DFT results

GGA-PBEsol gives a neutral O vacancy (site 1 of 3) in CaCdSi2O6 (C2/c) (40-atom cell) a calculated widest gap near the Fermi level of 3.294 eV and a calculated gap between filled and empty levels of 3.294 eV.
In the lab, undoped KCl (Fm-3m) shows a band gap of 8.68 eV (from Wannier series limit, n=1 and 2 lines, optical exciton series). HSE06@PBE gives Na substituting for K in rock-salt KCl (Fm-3m) (1 in 16) a calculated widest gap near the Fermi level of 6.545 eV and a calculated gap between filled and empty levels of 6.545 eV.
As measured, undoped OsSi (P213) has a band gap of 0.34 eV (direct). GGA-PBEsol predicts that a neutral Os vacancy defect (VOs) in FeSi-type osmium monosilicide (#198) (periodic cell with 32 atoms) has a calculated widest gap near the Fermi level of 0.324 eV and a calculated gap between filled and empty levels of 0.000 eV.
HSE06@PBE predicts that substitutional N on the O site (NO) (3-fold site) in orthorhombic ordered Sn$_{0.5}$Si$_{0.5}$O$_2$ (#65) (substituted fraction x = 1/16) (remark: doubtful) has a calculated widest gap near the Fermi level of 2.378 eV.